Compound	Space group	Theory	Mean interband ε2 from 800 to 2500 nm
Ca2Cu4PSi3	P4mm	r2SCAN	16
La2AuAl6Si4	R-3m	r2SCAN	16
europium magnesium silicide (EuMg2Si2)	I4/mmm	r2SCAN	18
Y5BiTe4	Immm	r2SCAN+rVV10	3.5
Zr6PtAl2 intermetallic	P-62m	r2SCAN	27
MgPd4Ag intermetallic	Cmmm	r2SCAN	32
zirconium nitride (Zr4N)	Cmce	r2SCAN	38
V4Au2CN	P-3m1	r2SCAN	42
yttrium ruthenium boride (YRuB4)	Pbam	r2SCAN	20
lead iridium oxide (PbIr2O6)	P-31m	r2SCAN	19
HfTiAs2	P63mc	r2SCAN	37
indium tantalum telluride (InTa2Te4)	Imm2	r2SCAN+rVV10	4.0